According to r²SCAN, La on Hf's site next to a vacancy of O in monoclinic HfO2 (P21/c) (charge +1, on the O site with 3 Hf at 2.04 to 2.14 Å, atom: O with 4 Hf at 2.10 to 2.42 Å, 2.1 Å from the defect) has an O Bader charge q (ground state) of -1.38 e and a Bader charge difference Δq of O (defective minus pristine crystal) of -0.03 e. According to r2SCAN on r2SCAN+rVV10 geometries, a surface O atom (bonded to 2 Si; 1.7 Å below the surface's top heavy atom; one of 4 alike) of α-cristobalite SiO2(101) with 4.9 Si-CH3 per nm² has a ground-state q$_{Bader}$(O) of -1.62 e and an atoms-in-molecules (AIM) charge on O with the core vacancy present and its charge counted of -0.89 e. At the r²SCAN level, a vacancy of O next to a vacancy of Zn in wurtzite ZnO (P63mc) (charge 0, atom: O with 3 Zn at 1.88 to 1.89 Å, 2.1 Å from the defect) shows an O Bader charge q (ground state) of -1.24 e and a Bader charge difference Δq of O (defective minus pristine crystal) of 0.03 e. At the r2SCAN on r2SCAN+rVV10 geometries level, an O atom (bonded to C; one of 2 alike) of gaseous dicarbonyl(cyclopentadienyl)cobalt (CoCp(CO)2) (isolated gas-phase molecule) shows a ground-state q$_{Bader}$(O) of -1.15 e and an atoms-in-molecules (AIM) charge on O with the core vacancy present and its charge counted of -0.68 e. At the r²SCAN level, the point defect Pd$_\text{Al}$ in sapphire (aluminium oxide) (charge -3, atom: O with 3 Al at 1.76 to 1.82 Å and 1 Pd at 2.10 Å, 2.1 Å from the defect) shows an O Bader charge q (ground state) of -1.61 e and a Bader charge difference Δq of O (defective minus pristine crystal) of 0.06 e. According to r²SCAN, O bound to the Al vacancy in Ti$_2$AlC (P6$_3$/mmc, No. 194) (O at a site neighboring 3 Ti) has a partial charge on oxygen from Bader analysis of -1.25 e and a volume of the O atom's Bader basin of 13.7 Å^3. According to r²SCAN, Li$_\text{Zn}$–Sn$_\text{Ga}$ in InGaZnO$_4$ (IGZO) (P2/m, No. 10) (Ga and Zn ordered in rows, charge 0, atom: O with 1 Ga at 1.89 Å, 1 Zn at 2.01 Å, 1 Li at 2.08 Å and 1 Sn at 2.08 Å, 2.1 Å from the defect) has an O Bader charge q (ground state) of -1.31 e and a Bader charge difference Δq of O (defective minus pristine crystal) of -0.01 e. According to r²SCAN, the point defect S$_\text{O}$ in monoclinic zirconium oxide (O site (3 × Zr, 2.05–2.16 Å), q = +2) has a Bader atomic charge at a single O site (distance to defect centre: 2.1 Å) of -1.19 e, an average net Bader charge of 2 zirconium atoms at a distance of 2.3 Å from the defect centre of 2.57 e, a net Bader charge of one oxygen atom located 2.7 Å from the center of the defect, for the lower-valued of 2 kinds of site there of -1.37 e, a q$_{Bader}$(O) for one atom 2.7 Å from the defect center (higher of 2 distinct values at this distance) of -1.27 e, an average net Bader charge of 3 oxygen atoms at a distance of 2.8 Å from the defect centre of -1.32 e and a Bader atomic charge at a single Zr site (distance to defect centre: 2.8 Å) of 2.63 e. According to r2SCAN on r2SCAN+rVV10 geometries, an O atom (bonded to C and Hf, and to Si of the surface) of intact adsorbed Hf(OMe)4 on amorphous Si$_3$N$_4$ bearing 4.3 NH$_2$ groups and 4.3 NH groups per square nanometer (adsorbed at a surface density of 0.86 × 10¹⁴ per cm²) (remark: one small patch, and a learned potential made the glass; the surface is metastable, as it has a lower form) has a ground-state q$_{Bader}$(O) of -1.35 e, an atoms-in-molecules (AIM) charge on O with the core vacancy present and its charge counted of -0.80 e and an adsorbate Bader electron gain in the core-hole state (overstates charge transfer) of 0.16. According to r²SCAN, interstitial O in TiSi (Pnma) (most stable site, O next to 1 Si and 3 Ti) has a partial charge on oxygen from Bader analysis of -1.56 e and a volume of the O atom's Bader basin of 9.7 Å^3. At the r2SCAN on r2SCAN+rVV10 geometries level, an O atom (bonded to S; one of 2 alike) of gaseous sulfuryl chloride (SO2Cl2) (isolated gas-phase molecule) shows a ground-state q$_{Bader}$(O) of -1.23 e and an atoms-in-molecules (AIM) charge on O with the core vacancy present and its charge counted of -0.69 e. At the r²SCAN level, an O atom (bonded to 2 Al at 1.86 to 1.91 Å and 2 Mo at 2.10 to 2.37 Å; 1.7 Å into the amorphous Al2O3 from the electrode's outer plane) in a stack of amorphous Al$_2$O$_3$ sandwiched between Mo(110) electrodes with 6.2 additional O atoms/nm² (remark: one small model of the interface; the stack has a lower, rebuilt form) shows a q$_{Bader}$(O) in the ground state of -1.53 e and a screening charge (electrons gained) on the core-hole atom in bands within roughly 1 eV of E$_F$ of -0.01. At the r²SCAN level, V$_\text{Mg}$–V$_\text{O}$ in MgO (magnesia) (Fm$\bar{3}$m, No. 225) (charge -2, atom: O with 5 Mg at 1.98 to 2.05 Å, 2.2 Å from the defect) (remark: leaves out electrons in basins with no nucleus) shows an O Bader charge q (ground state) of -1.64 e and a Bader charge difference Δq of O (defective minus pristine crystal) of 0.03 e. At the r2SCAN on r2SCAN+rVV10 geometries level, an O atom (bonded to C, and to Ge of the surface) of intact adsorbed acetic acid on bare Ge(100) in the p(2×2) buckled-dimer reconstruction (adsorbed at a surface density of 0.78 × 10¹⁴ per cm²) shows a ground-state q$_{Bader}$(O) of -1.23 e. According to r2SCAN on r2SCAN+rVV10 geometries, an O atom (bonded to H and C; donating an H bond to O) of intact adsorbed EtCOOH on (0001) face of ruthenium with 25% of its hcp hollows filled by oxygen in a 2×2 superstructure (adsorbed at a surface density of 0.99 × 10¹⁴ per cm²) has a ground-state q$_{Bader}$(O) of -1.25 e, an atoms-in-molecules (AIM) charge on O with the core vacancy present and its charge counted of -0.76 e and an adsorbate Bader electron gain in the core-hole state (overstates charge transfer) of 0.48. According to r²SCAN, O bound to the C vacancy in TaC (tantalum monocarbide) (Fm$\bar{3}$m, No. 225) (O at a site neighboring 6 Ta) has a partial charge on oxygen from Bader analysis of -1.43 e and a volume of the O atom's Bader basin of 11.0 Å^3.